Calculated properties

According to transition-state theory on r2SCAN+rVV10, one H2 molecule in amorphous Sc2O3 (at one cell's bottleneck, in a ring of 4 Sc and 4 O atoms, centred 1.4 Å from the nearest atom of the undisturbed glass, closest contact H to O 1.59 Å) (remark: not checked against measurements; a learned potential made the glass; bonds of the glass change; for the intact gas, which may also react with the glass; a lower path may be missing; uncertain by an order of magnitude or more; a real film may be far more permeable) has a log10 of the permeability in mol/(m s Pa) (that cell's, dilute gas, 25 °C) of -50.4, a log10 of the permeability in mol/(m s Pa) (that cell's, dilute gas, 200 °C) of -36.9 and a log10 of the permeability in mol/(m s Pa) (that cell's, dilute gas, 400 °C) of -30.1.

According to DFT-HSE06, Fe substituting for Hf in hafnium silicate (I41/amd) (charge -2, spin 2, about D2d symmetry, nucleus: O with 1 Si at 1.63 Å and 2 Hf at 2.08 to 2.32 Å, 4.56 Å from the atom with the most spin, mean of 4 alike) has an isotropic ¹⁷O hyperfine coupling a of -0.45 MHz, an axial ¹⁷O hyperfine coupling b (A∥ = a + 2b) of -0.16 MHz, a quadrupole coupling eQVzz/h of ¹⁷O of -2.85 MHz, a field-gradient asymmetry η of 0.71, a net spin on the atom (in its Voronoi cell) of 0.001 electrons and a net p spin on the atom (in its PAW sphere) of 0.001 electrons.

According to r2SCAN on HSE06 geometries, the complex formed by vanadium substituting for Si and Cl substituting for C in 4H-silicon carbide (4H polytype, charge 0, spin 1, on the quasi-cubic site of C and the quasi-cubic site of Si, about Cs symmetry, nucleus: Si with 4 C at 1.85 to 1.93 Å, 2.7 Å from the atom with the most spin) has a net spin on the atom (in its Voronoi cell) of 0.018 electrons.

At the r2SCAN on r2SCAN+rVV10 geometries level, a cubic GaN (110) slab model (rock salt, Fm-3m, 9 cation layers, no substrate) (clean surface) (remark: not checked against measurements; unsure, as the film's gap is nearly or fully closed in r2SCAN+rVV10; it may have no barrier to the lower form; only metastable) shows a surface energy (mean of both faces) of 2.06 J/m², an energy relative to the bulk wurtzite (P63mc) phase of 1289.0 meV per cation and a magnitude of the difference between its faces' vacuum levels of 0.01 eV.